Simulation summary

nickel disulfide(1 0 0) (No. 58), 9.0 Å thin film by PBEsol+DMFT => largest lasting magnetic moment of any d shell in the paramagnetic regime 0.346 μB, highest instantaneous on-site magnetic moment of the d electrons 1.108 μB, QP mass enhancement 1.688
Ba2FeWO6 (Fm-3m), Au substituting for Fe, 1 in 4 by PBEsol+DMFT => largest lasting magnetic moment of any d shell in the paramagnetic regime 3.836 μB, highest instantaneous on-site magnetic moment of the d electrons 3.864 μB
Cu3Au-type Pt3Ti by PBEsol+DMFT => largest lasting magnetic moment of any d shell in the paramagnetic regime 0.106 μB, highest instantaneous on-site magnetic moment of the d electrons 1.554 μB
Co2Al3 (R-3m), (10-11) surface, 9.4 Å film by PBEsol+DMFT => largest lasting magnetic moment of any d shell in the paramagnetic regime 1.217 μB, highest instantaneous on-site magnetic moment of the d electrons 1.693 μB, QP mass enhancement 2.367
AlGa5Mn6(0 1 0) (No. 65), 11.4 Å thin film by PBEsol+DMFT => largest lasting magnetic moment of any d shell in the paramagnetic regime 3.472 μB, highest instantaneous on-site magnetic moment of the d electrons 3.625 μB
CoMnGe (No. 194), vanadium replacing Mn, 25% V-doped by PBEsol+DMFT => largest lasting magnetic moment of any d shell in the paramagnetic regime 2.873 μB, highest instantaneous on-site magnetic moment of the d electrons 3.183 μB
IrNi2AgO6 (R3) by PBEsol+DMFT => largest lasting magnetic moment of any d shell in the paramagnetic regime 1.589 μB, highest instantaneous on-site magnetic moment of the d electrons 1.776 μB
ordered W0.5Mo0.5Ge2(1 1 0) (No. 123), 4.7 Å thin film by PBEsol+DMFT => largest lasting magnetic moment of any d shell in the paramagnetic regime 0.234 μB, highest instantaneous on-site magnetic moment of the d electrons 1.811 μB, QP mass enhancement 1.081
Ti2CrIr (P4/mmm), Pt substituting for Ir, 1 in 8 by PBEsol+DMFT => largest lasting magnetic moment of any d shell in the paramagnetic regime 0.691 μB, highest instantaneous on-site magnetic moment of the d electrons 2.115 μB
Pt2Co(1 0 0) (No. 139), 4.0 Å thin film by PBEsol+DMFT => largest lasting magnetic moment of any d shell in the paramagnetic regime 1.928 μB, highest instantaneous on-site magnetic moment of the d electrons 2.105 μB
Ni3Pt3Fe (No. 8) by PBEsol+DMFT => largest lasting magnetic moment of any d shell in the paramagnetic regime 2.639 μB, highest instantaneous on-site magnetic moment of the d electrons 2.858 μB
Ga8Ni3CoBa4 (No. 8) by PBEsol+DMFT => largest lasting magnetic moment of any d shell in the paramagnetic regime 0.315 μB, highest instantaneous on-site magnetic moment of the d electrons 1.418 μB, QP mass enhancement 1.188
NbPbF6 (No. 225), vanadium replacing Nb, 1-in-4 replacement by PBEsol+DMFT => largest lasting magnetic moment of any d shell in the paramagnetic regime 1.971 μB, highest instantaneous on-site magnetic moment of the d electrons 2.113 μB
Co2Fe2Mn(0 0 1) (No. 69), 9.9 Å thin film by PBEsol+DMFT => largest lasting magnetic moment of any d shell in the paramagnetic regime 2.856 μB, highest instantaneous on-site magnetic moment of the d electrons 3.233 μB
HfMnAs2O8 (No. 119), point defect S(O) (2-fold site), 1-in-24 replacement by PBEsol+DMFT (remark: not the ground state) => largest lasting magnetic moment of any d shell in the paramagnetic regime 4.876 μB, highest instantaneous on-site magnetic moment of the d electrons 4.889 μB
Mo2GaC MAX phase (P63/mmc), Cl substituting for C, 1 in 8 by PBEsol+DMFT => largest lasting magnetic moment of any d shell in the paramagnetic regime 0.127 μB, highest instantaneous on-site magnetic moment of the d electrons 1.756 μB
Cr2CoTe4, (001) slab, thickness t ≈ 12 Å (ordered-cell indices), S substitution at the outermost Te sites by PBEsol+DMFT => largest lasting magnetic moment of any d shell in the paramagnetic regime 3.533 μB, highest instantaneous on-site magnetic moment of the d electrons 3.744 μB
CuNi5(11-20) (No. 187), 3.7 Å thin film by PBEsol+DMFT => largest lasting magnetic moment of any d shell in the paramagnetic regime 0.684 μB, highest instantaneous on-site magnetic moment of the d electrons 1.038 μB, QP mass enhancement 3.576
Zn2CuP2O8 (No. 2), neutral point defect V(Zn), 26 atoms/cell by PBEsol+DMFT => largest lasting magnetic moment of any d shell in the paramagnetic regime 0.239 μB, highest instantaneous on-site magnetic moment of the d electrons 0.824 μB
Cu2Co5Ru (No. 187), point defect Au(Cu), 25% Au-doped by PBEsol+DMFT => largest lasting magnetic moment of any d shell in the paramagnetic regime 1.104 μB, highest instantaneous on-site magnetic moment of the d electrons 1.723 μB
Hf4TiZn5 (P4/mmm), (101) surface, 9.5 Å film by PBEsol+DMFT => largest lasting magnetic moment of any d shell in the paramagnetic regime 0.689 μB, highest instantaneous on-site magnetic moment of the d electrons 1.843 μB, QP mass enhancement 1.139
Sc4CoZnGa2 (R-3m) by PBEsol+DMFT => largest lasting magnetic moment of any d shell in the paramagnetic regime 0.791 μB, highest instantaneous on-site magnetic moment of the d electrons 1.605 μB
GaMn2Cr(1 1 0) (No. 123), 8.0 Å thin film by PBEsol+DMFT => largest lasting magnetic moment of any d shell in the paramagnetic regime 4.615 μB, highest instantaneous on-site magnetic moment of the d electrons 4.663 μB
GdFeO3-type lanthanum titanium trioxide by PBEsol+DMFT => largest lasting magnetic moment of any d shell in the paramagnetic regime 0.419 μB, highest instantaneous on-site magnetic moment of the d electrons 1.349 μB
AgCuF3 (Pnma), (001) surface, 8.3 Å film by PBEsol+DMFT => largest lasting magnetic moment of any d shell in the paramagnetic regime 0.965 μB, highest instantaneous on-site magnetic moment of the d electrons 0.984 μB
Pt2CoCr(1 0 0) (No. 139), 3.7 Å thin film by PBEsol+DMFT (remark: not the ground state) => largest lasting magnetic moment of any d shell in the paramagnetic regime 4.549 μB, highest instantaneous on-site magnetic moment of the d electrons 4.606 μB
Ti6CO2 (No. 58) by PBEsol+DMFT => largest lasting magnetic moment of any d shell in the paramagnetic regime 0.141 μB, highest instantaneous on-site magnetic moment of the d electrons 1.591 μB, QP mass enhancement 1.199
shcherbinaite (vanadia), point defect Te(V), 1-in-8 replacement by PBEsol+DMFT (remark: doubtful: differences from other cells or methods may come from unequal k-meshes, smearings or other settings) => largest lasting magnetic moment of any d shell in the paramagnetic regime 0.734 μB, highest instantaneous on-site magnetic moment of the d electrons 1.607 μB
Cu3Au-type SnPd3, point defect Si(Sn), 1-in-8 replacement by PBEsol+DMFT => largest lasting magnetic moment of any d shell in the paramagnetic regime 0.003 μB, highest instantaneous on-site magnetic moment of the d electrons 0.686 μB
CrTi2Zr2N5 (No. 160) by PBEsol+DMFT => largest lasting magnetic moment of any d shell in the paramagnetic regime 2.386 μB, highest instantaneous on-site magnetic moment of the d electrons 2.741 μB
Fe3Ge (Fm-3m) by PBEsol+DMFT => largest lasting magnetic moment of any d shell in the paramagnetic regime 2.403 μB, highest instantaneous on-site magnetic moment of the d electrons 2.646 μB
Ni5Si (No. 189) by PBEsol+DMFT => largest lasting magnetic moment of any d shell in the paramagnetic regime 0.155 μB, highest instantaneous on-site magnetic moment of the d electrons 1.015 μB